Calculated properties

## Ti₅Ru₃, film with its surfaces parallel to the (110) planes, thickness of about 9 Å, with substitution of the outermost Ru by Fe
HISS results
density of states within about 0.2 eV of the Fermi level: 0.490 states/eV per atom

## potarite (PdHg) [P4/mmm], Au_Pd center, 10% Au-doped
DFT-PBEsol results
density of states within about 0.4 eV of the Fermi level: 0.305 states/eV per atom

## YScMn₂CSi₂(0 1 0) surface [Cm], d_slab = 5.5 Å
DFT (r2SCAN) results
surface energy: 1.97 J/m2

## LaTl₅S₄ [C2/m]
PET-OMat-S (machine-learned potential) results
volume: 32.7 Å³/atom